According to PBEsol, ZrSnGeSiO8 (Pm) (1 + 1 superlattice) has an avg. distance from Sn to its 6 NNs of 2.043 angstrom and an avg. distance from Zr to its 6 NNs of 2.064 angstrom. At the PBEsol level, Sn2GeSiO8 (Pm, #6) shows an avg. distance from Sn to its 6 NNs of 2.037 angstrom.